Simulation summary

r²SCAN on HSE06 geometries gives a Mo atom occupying a Ga lattice site in β-Ga$_{2}$O$_{3}$ (charge 0, spin 3/2, on the Ga site with 6 O at a mean 2.00 Å, about Cs symmetry, nucleus: Mo with 6 O at 2.06 to 2.13 Å, part of the defect and with the most spin) (remark: not checked against measurements) a ⁹⁵Mo nuclear quadrupole coupling constant of -2.51 MHz.
HSE06 predicts that the complex formed by a Mo atom occupying an In lattice site and a Ga atom occupying an In lattice site in cubic In$_{2}$O$_{3}$ (charge +1, spin 1, on the In site with 6 O at a mean 2.18 Å and the In site with 6 O at a mean 2.19 Å, about C1 symmetry, nucleus: Mo with 6 O at 2.00 to 2.17 Å, part of the defect and with the most spin) (remark: not checked against measurements) has a ⁹⁵Mo nuclear quadrupole coupling constant of 7.55 MHz and a quadrupolar asymmetry parameter η$_{Q}$ of 0.35.